MnTe5 [P2/m, monoclinic] | HSE06 | magnetic moment per atom: 0.00 Bohr magnetons per atom
MgTiN2 [R-3m, rhombohedral], under biaxial strain of +2% in the (0001) plane | r2SCAN | volume: 10.1 Å³ per atom
GaBiS4 [Cmmm, orthorhombic] | HSE06 | calculated band-gap energy: 0.00 eV
HfIr2Si2 [I4/mmm, tetragonal] | LDA | calculated band-gap energy: 0.00 eV
LiKAl2S4 [I-4] | r2SCAN | density: 2.093 g cm⁻³ | average nearest-neighbor distance ⟨dNN⟩: 2.398 Å | a: 6.385 Å | length of lattice vector c: 8.885 Å | average distance from the K site to its 4 nearest neighbors: 2.986 Å
CaYCuSi [F-43m] | PET-OMat-S (machine-learned potential) | bulk modulus B0: 58 GPa
In4Al3As2Sb5 [R3m, rhombohedral], +2% uniaxial strain parallel to [0001] | r2SCAN | strain energy per atom: 3.412 meV per atom | uniaxial tensile stress (negative in compression): 1.778 GPa
Mg2CdZn3S6 [P3m1, trigonal] | r2SCAN | volume: 17.4 Å³ per atom
Rb2SeBr4 [I4/mmm] | GW (G₀W₀@PBEsol) | calculated smallest direct gap: 4.087 eV
Pb6CdSe7 [I4/mmm, tetragonal] | PBEsol (remark: without LO-TO splitting) | highest optical phonon frequency at Γ: 174 1/cm
TiTaWGa [F-43m] | PET-MAD-S 1.6 (machine-learned potential) | bulk modulus B0: 169 GPa
TiSnPtS6 [R3], -2.4% biaxial strain in the (0001) plane | rVV10 | min. optical phonon freq. at Γ (imag. as negative): -62.78 1/cm